First-principles data

r²SCAN+rVV10 gives K$_{3}$La$_{2}$AsS$_{2}$ [#166] a mass density of 2.88 g cm⁻³, a formation energy ΔE$_{cp}$ relative to the most competing phases of 24 meV atom⁻¹, a cohesive energy per atom of 4.10 eV/atom and a D(E$_{F}$) of 0.36 per eV per atom.
GGA-PBEsol predicts that Cs3AgAl4O8 [P-1] has a mass density of 4.14 g cm⁻³ and a formation energy ΔE$_{cp}$ relative to the most competing phases of 86 meV atom⁻¹.
r²SCAN predicts that MoBS [P-3m1] has a mass density of 5.56 g cm⁻³, a cohesive energy per atom of 5.52 eV/atom and a D(E$_{F}$) of 0.231 per eV per atom.
r²SCAN gives LiCaN [#29] a mass density of 2.38 g cm⁻³, a formation energy ΔE$_{cp}$ relative to the most competing phases of 45 meV atom⁻¹ and a cohesive energy per atom of 3.55 eV/atom.
r²SCAN predicts that SrB2O4 [Aea2] has a mass density of 3.34 g cm⁻³ and a cohesive energy per atom of 6.53 eV/atom.
r²SCAN+rVV10 gives SnGe$_{2}$Se$_{3}$ [#156] a mass density of 5.71 g cm⁻³, a formation energy ΔE$_{cp}$ relative to the most competing phases of 62 meV atom⁻¹ and a cohesive energy per atom of 3.54 eV/atom.
GGA-PBEsol gives Ra8Hg4Sn3Bi [Pm-3m] a mass density of 8.54 g cm⁻³ and a D(E$_{F}$) of 0.39 per eV per atom.
r²SCAN+U gives NaNi$_{4}$O$_{8}$ [#194] a mass density of 4.15 g cm⁻³, a formation energy ΔE$_{cp}$ relative to the most competing phases of 55 meV atom⁻¹ and a D(E$_{F}$) of 0.18 per eV per atom.
r²SCAN gives beryllium orthovanadate [#5] a mass density of 3.18 g cm⁻³, a formation energy ΔE$_{cp}$ relative to the most competing phases of 108 meV atom⁻¹ and a cohesive energy per atom of 5.94 eV/atom.
r²SCAN gives ordered RuGe$_{0.75}$Si$_{0.25}$ [#146] a mass density of 9.65 g cm⁻³, a formation energy ΔE$_{cp}$ relative to the most competing phases of 16 meV atom⁻¹ and a cohesive energy per atom of 5.54 eV/atom.
r²SCAN gives Ni$_{3}$Pt$_{13}$ [#38] a mass density of 19.24 g cm⁻³, a formation energy ΔE$_{cp}$ relative to the most competing phases of 25 meV atom⁻¹, a cohesive energy per atom of 5.54 eV/atom and a D(E$_{F}$) of 1.11 per eV per atom.
vdW-DF-cx gives NbOBr2 [C2] a mass density of 4.88 g cm⁻³ and a formation energy ΔE$_{cp}$ relative to the most competing phases of -34 meV atom⁻¹.